| Crystal | Case | Theory | Remark | Result |
|---|---|---|---|---|
| aqueous Ti-O scission with H3PO4 as the etching species (Ti(OH)3-OTi(OH)3 cluster for TiO2) | plus 3 explicit H2O, etchant conc. 1 M, route beginning with attachment of the incoming group to the metal | LC-ωPBE-D3(BJ)/SMD//B3LYP-D4 | this method missed its lab check; the change with temperature is unreliable; rough, as its top isn't a saddle; B3LYP-D4 and ωB97M-V disagree, so the saddle may be misplaced; the metal has fewer neighbors than in many solids, so may react far more easily than its film; the metal may hold too few waters; ωB97M-V's barriers on metals are below measured ones; forms with a further bridge, which can be much lower, were left out | log10 k (Eyring, per bond, k in s⁻¹, 80 °C, 1 M etchant) 6.9; log10 k (Eyring, per bond, k in s⁻¹, 160 °C, 1 M etchant) 8.1 |
| non-crystalline HfO2 on top of a single MoS2 monolayer | O atom (bonded to 1 H at 1.01 Å and 3 Hf at 2.23 to 2.28 Å; bonded to the added H; 3.7 Å into the amorphous HfO2 from the interface) at interstitial H (charge +1; 3.7 Å into the amorphous HfO2 from the interface) in a stack | r2SCAN ΔSCF on HSE06+D3(BJ) geometries | atoms' shifts narrowly missed their lab check; one small model of the interface | oxygen 1s binding energy minus its average over the interior of the amorphous HfO2 lacking the defect 1.21 eV |
| F_O in amorphous In-Ga-Zn-O (In:Ga:Zn = 1:3:6) | - | HISS | a learned potential made the glass; not checked against measurements; some of its traps are shallow in r2SCAN, and may ionise in a larger cell | standard deviation of the ε(+1/-1) transition level across defect sites 0.20 eV |
| gaseous AlH3(NH3) | name: amminetrihydridoaluminium | ωB97X-D3(BJ) | - | center-to-ligand Al-H separation 1.601 angstrom; Al–N interatomic distance 2.065 angstrom; bond angle ∠(H–Al–H) 117 deg; H–Al–N angle 99 deg |
| diamond (carbon) | Cd_{C}, lowest formation energy configuration for each q | DD-r2SCAN | - | (0/-) CTL above the VBM 2.72 eV; pressure coefficient of the energy separation from the VBM up to the (0/-1) level 3 meV/GPa; pressure coefficient of EC − ε(0/-1) 3 meV/GPa |
| BC adsorbate on Ir(111) | - | rev-vdW-DF2 | - | net Bader charge of the adsorbate -0.25 e; work-function difference between the surface with and without the adsorbate, one adsorbate per 1.03 nm² -0.04 eV; highest-frequency harmonic mode of the adsorbate 1022 cm⁻¹ |
| SiOCH model surface of methylated a-SiO2 (2.8 Si-CH3/nm², 1.4 OH/nm²) | isopropanol adsorbed, cell footprint 1.45 nm² | HSE06-D3(BJ)//r2SCAN+rVV10 | not checked against measurements; one patch of a glass that a learned potential made; the slab may have a lower form | non-dissociative adsorption energy (negative if bound) -0.85 eV |
| m-hafnia | Li_{Hf}, spin-polarized, total moment 1 μB at charge state 0 and 0 μB at charge state -1 | HSE06 + one-dimensional multiphonon theory | the host also self-traps holes; from an extrapolated curve; near or past the s-wave limit, so it only shows fast capture; such values missed their lab check badly, and real capture can be far faster | direct nonradiative multiphonon hole capture cross section at room temperature, initial charge state -1 1.3e-12 cm²; direct nonradiative multiphonon hole capture cross section at T = 150 K, initial charge state -1 3e-12 cm²; direct nonradiative multiphonon hole capture cross section at T = 450 K, initial charge state -1 7.7e-13 cm²; hole capture coefficient Cp at room temperature by direct multiphonon capture, initial charge state -1 8.7e-06 cm³/s; thermal activation energy of σp near 300 K, hole capture by the defect in charge state -1 -0.03 eV |
| short-circuited SrRuO3/BaTiO3/SrRuO3 (001) capacitor with a tetragonal P4mm film and SrO-terminated electrodes | TiO2-terminated film of 21 cation planes, cubic perovskite SrRuO3 electrodes coherently strained to the film, sharp interfaces, monodomain | RPBE on r2SCAN+rVV10 geometries | not checked against measurements; a band edge may be pinned at the Fermi level | out-of-plane electric field in the film (negative when opposite to the polarization) -2.0 MV/cm |
| gas-phase reaction WF6 → WF5 + F | - | CCSD(T)//PBE0-D3(BJ) | - | bond dissociation energy at 298 K (as an enthalpy) 492.6 kJ mol⁻¹ |
| amorphous SiBCN with 8% H (modelled as Si28B24N54C8H10) | reaction B-N + H2O → B-OH + H-N of one molecule with one B-N bond, at one 1.46 Å bond picked for a low transition state, with the attacked B bonded to 2 N and 1 C, and the leaving N to 1 B and 2 Si at angles of 109° and 114° to the bond | r2SCAN+rVV10 | this method missed its lab check on reaction energies; the glass is a bond-switching model; this glass's gap and easiest reactions may be those of defects; the attacked bond doesn't fully break | energy of reaction from the separated gas molecule and glass, negative when energetically favored -0.98 eV |
| the gas-phase reaction Ru(CH2CHCHCH2)(CO)3 → Ru(CH2CHCHCH2)(CO)2 + CO | - | r2SCAN-D4//PBE0-D3(BJ) | the same calculation in ωB97M-V missed its lab check | enthalpy change for the reaction at 298 K 183.2 kJ mol⁻¹ |
| Y on Hf's site in a stack of monoclinic HfO2(001) between Ti3AlC(001) electrodes | 2.9 Å from the outermost electrode plane at interface 1, site bonded to 6 O, 7.5×10¹³ cm⁻² | PBEsol | one site in one model; the oxide holds a little charge at the Fermi level; only its sign was checked against measurements | electron barrier shift (positive for an increase in effective work function) 0.11 eV |
| the aqueous conversion of [MoO2(OH)(H2O)3]⁺ (distorted octahedral, singlet) to [MoO2(OH)(H2O)2]⁺ (trigonal bipyramidal, singlet) | balanced by liquid water | LC-ωPBE-D3(BJ)/SMD//B3LYP-D4 with no outer waters | not checked against measurements | standard Gibbs free energy change at 25 °C 17.7 kJ mol⁻¹ |
| aqueous reaction of water with the SiO2 model cluster Si(OH)3-OSiF3 that breaks the Si–O bond | +3 explicit H2O, pure H2O, associative | ωB97M-V/C-PCM//B3LYP-D4 | this method missed its lab check | Gibbs free energy of the reactant complex relative to the separated reactants at 25 °C 12.7 kJ mol⁻¹; relative Gibbs energy of TS1 (Si-O formation, 25 °C, separated reactants taken as zero) 46.5 kJ mol⁻¹; relative free energy ΔG of the adduct IM1 at 25 °C (separated reactants taken as zero) 32.8 kJ mol⁻¹; G(INT2, adduct) − G(separated reactants) at 25 °C 58.2 kJ mol⁻¹; ΔG(TS3, Si–O cleavage) vs. separated reactants at 25 °C 81.8 kJ mol⁻¹; ΔG of the product complex vs. separated reactants (25 °C) 27.5 kJ mol⁻¹ |
| the gas-phase reaction MoO2Cl → MoOCl + O | - | a collision-limit estimate on CCSD(T)//PBE0-D3(BJ) with Lindemann falloff | not checked against measurements | log10 of the upper-bound first-order rate constant (s⁻¹) at 300 °C under 100 Pa of N2 -40.8 |
| amorphous InGaZnO4 | O atom (bonded to 1 Ga and 2 Zn; 2.68 Å from the defect) at an O vacancy holding two H (charge 0; as two H on metals; the missing O was bonded to 1 Ga and 2 Zn; nearest metals Zn at 1.5 Å, Zn at 2.7 Å, Zn at 2.8 Å, Zn at 3.5 Å and Ga at 3.5 Å) | LAK on r2SCAN geometries | such values missed their lab check; a learned potential made the glass; the structure isn't a minimum in HSE06; includes a lasting rearrangement of the glass | ¹⁷O C_Q -3.79 MHz |
| gaseous MgCl(OMe) | name: chloro(methoxo)magnesium | ωB97M-V without VV10//ωB97X-D3(BJ) | - | electric dipole moment 1.69 D |
| silicon-I | S_{Si}–B_{Si} complex, charge 0, spin 1/2, about C3v symmetry, nucleus: Si with 4 Si at 2.35 to 2.36 Å, 5.58 Å from the atom with the most spin, mean of 3 alike | DD-PBE0 on HSE06 geometries | probably depends on the cell's size; the isotropic part lacks core polarization | ²⁹Si Fermi contact term -24.4 MHz; ²⁹Si anisotropic HFCC A_aniso (A∥ = A_iso + 2A_aniso) -0.89 MHz |
| gaseous HSO2 | name: hydridodioxosulfur | PBE0-D3(BJ)//ωB97X-D3(BJ) | not checked against measurements | vertical ionization energy 10.76 eV; adiabatic ionization potential with rearrangement of the cation 8.11 eV; vertical electron affinity EA_v 1.86 eV; vertical electron detachment energy of the anion 2.71 eV |
| isolated system of one neutral cobalt atom and one neutral arsenic atom | for the lowest-energy unrestricted determinant found | scalar-relativistic r2SCAN | - | expectation value of S² at a separation of 0.6 Å 2.01; expectation value of S² at a separation of 0.7 Å 2.01; expectation value of S² at a separation of 0.8 Å 0.00; expectation value of S² at a separation of 0.9 Å 2.01; expectation value of S² at a separation of 1 Å 2.25; expectation value of S² at a separation of 1.1 Å 2.01 |
| the reaction CH3NCH2* → CH3NCH* + H* on Si-terminated C54-TiSi2(111) | - | rev-vdW-DF2 | this method missed its lab check | transition-state energy relative to the adsorbed reactant 0.89 eV; apparent activation energy relative to the gas-phase reactant -0.88 eV |
| Al(C2H5)2I on Al-terminated Al3Ti(110) | - | rev-vdW-DF2 | this method missed its lab check; some starts fell apart, so it may be short-lived | adsorption energy ΔE_ads (exothermic negative) -1.39 eV; formation energy (reference phases: Al(s), CH4(g), HI(g), H2(g)) 0.44 eV |
| gas-phase negative ion formation via e⁻ + CF2Br2 → CF2Br⁻ + Br | - | ωB97M-V//ωB97X-D3(BJ) | not checked against measurements | thermochemical threshold at 0 K 0.38 eV |
| single N atom inserted into amorphous Ti42Si8N50 | in one cell, at the highest saddle of the easiest endless path, with nearby atoms Ti 1.94, Si 2.01, Ti 2.06 Å away, without zero-point energy | RPBE on rescaled r2SCAN geometries | not checked against measurements; exchange with the host's own atoms wasn't searched, and may be easier; for H in metallic glasses such barriers are mostly above the measured ones; a learned potential made the glass | Ea for permeation from N2(g) per atom 0.86 eV; activation energy for diffusion 2.64 eV |
| the reaction Ru(EtCp)2(g) + SiHCl3(g) → RuSi(s) + 2 cyclo[C(CHCH3)CHCHCHCH](g) + 3 HCl(g) | - | optB88-vdW//rev-vdW-DF2 | this method missed its lab check, putting depositions too far uphill | ΔEel for the reaction 3.67 eV; ΔG_rxn (200 °C, each gas at 1 bar) 1.06 eV; ΔG_rxn (300 °C, each gas at 1 bar) 0.58 eV; ΔG_rxn (400 °C, each gas at 1 bar) 0.11 eV |
| P21/c Hf0.5Zr0.5O2 with 6.25% of the cations replaced by Ti | lattice-matched to the polar phase's (111) plane under -2% biaxial strain, own minimum-energy orientation, cation disorder from a single Hf15Zr15Ti2O64 SQS | r2SCAN+rVV10 | not checked against measurements; the monoclinic phase is strongly distorted | min(apc, bpc, cpc) 5.027 angstrom; middle pseudocubic lattice parameter 5.139 angstrom; longest pseudocubic axis 5.343 angstrom |
| second transition state in the aqueous cleavage of the Y-O bond of Y(OH)2(H2O)-OSi(OH)3 (a cluster model of a silicate of Y) by H3PO4 | 3 further explicit waters, etchant at 1 mol/L, a path on which the metal first binds the new group; at this point: 2 H transfers | ωB97M-V/SMD//B3LYP-D4 | - | WBI(Y–O_leaving) 0.41; IAO charge on the central Y atom 1.43 e; intrinsic atomic orbital (IAO) charge of the departing oxygen -0.95 e |
| an isolated pair of neutral Co and Br atoms | lowest electronic state found, head-on collision, by centre-of-mass energy | scalar-relativistic PBE0 | not checked against measurements | r_min(E = 1 eV) 1.679 angstrom; r_min(E = 3 eV) 1.608 angstrom; r_min(E = 10 eV) 1.455 angstrom; r_min(E = 30 eV) 1.252 angstrom; r_min(E = 100 eV) 1.005 angstrom; r_min(E = 300 eV) 0.793 angstrom |
| ligand substitution [Pd(H2O)4]²⁺ + C3H3N2⁻ ⇄ [Pd(C3H4N2)(OH)(H2O)2]⁺ + H2O in aqueous medium | ligand, in any protonation state: pyrazole | ωB97M-V/SMD//B3LYP-D4 with 12 explicit outer waters plus a DLPNO-CCSD(T) correction found without them | the same calculation in ωB97M-V/SMD missed its lab check; the method's mean absolute error on like measurements is 2.3 log units; a structure keeps a stray imaginary mode | log K for binding at 25 °C 21.8 |
| β-Si3N4(0001) surface with OH and NH densities of 6.0 and 6.0 nm⁻², respectively | reaction O-H* + Mo(NMe2)4 → O-Mo(NMe2)3* + HNMe2 (Mo(NMe2)4 = tetrakis(dimethylamido)molybdenum), in-plane cell area 1.50 nm², pressure of the gas 10 Pa | transition-state theory on r2SCAN+rVV10 | this method missed its lab check on sticking probabilities; from a constrained structure, not a true saddle; the slab has a lower form; with estimated vibrations | log10(net TOF / s⁻¹) at 150 °C, without competing reactions 0.1; log10(net TOF / s⁻¹) at 250 °C, without competing reactions -0.7; log10(net TOF / s⁻¹) at 350 °C, without competing reactions -1.2; log10(net TOF / s⁻¹) at 450 °C, without competing reactions -1.6 |
| second saddle point on the path by which water cleaves the Ge–Sn bond of the GeSn model compound GeH2(OH)-SnH3 in aqueous solution | 3 further explicit waters, in pure water, direct path with no adduct; at this point: H transfer | B3LYP-D4/C-PCM | - | Ge–Sn(leaving group) distance 4.272 angstrom; magnitude of the imaginary frequency ν‡ 1321 cm⁻¹ |